Simulation summary

1. Si replacing Al at the coincidence interface between Al₃Sc(111) and Ru(0001), preferred site, one solute per 0.87 nm², interface cell of 3:13 surface cells, relative rotation 16.1°, strain applied to Ru 2.7% and 2.7%: r2SCAN (remark: an idealized interface, with no sites tried inside the Ru) solute-to-nearest-Ru distance for the Si solute 2.32 Å, solute-to-nearest-Al distance for the Si solute 2.53 Å, solute-to-nearest-Sc distance for the Si solute 2.78 Å, Bader charge of solute Si -0.67 e, volume of the Voronoi polyhedron around the Si solute 15.9 Å3
2. silicon atom replacing ruthenium at the Σ3 [11̄0](112) symmetric tilt grain boundary in RuAl of CsCl type, most stable site, solute coverage of 1 atom per 0.87 nm²: r2SCAN (remark: the host has moments that may be an artifact) solute-to-nearest-Ru distance for the Si solute 2.43 Å, solute-to-nearest-Al distance for the Si solute 2.62 Å, Bader charge of solute Si -0.59 e, volume of the Voronoi polyhedron around the Si solute 14.1 Å3